{"formula": "Mg₄HfN₄", "sg": "P1̄", "xc": "r2SCAN", "bulk modulus K [GPa]": 118}
{"formula": "Nb₅C₄N", "sg": "P3̄m1", "xc": "r2SCAN", "shear modulus μ [GPa]": 194, "elastic modulus [GPa]": 482}
{"formula": "Rb4Pd", "sg": "P-3m1", "xc": "r2SCAN", "cell volume per atom [Å³ per atom]": 67.8}
{"formula": "CdZnGe2As4", "sg": "I-4", "xc": "r2SCAN+rVV10", "shear modulus μ [GPa]": 37, "elastic modulus [GPa]": 93}